formula; symmetry; system; method; conduction band minimum below the vacuum level [eV]
YMoB4; Pbam; (211) surface, ending in YMoB4 over YMoB4, from the bulk band edges; HSE; 3.84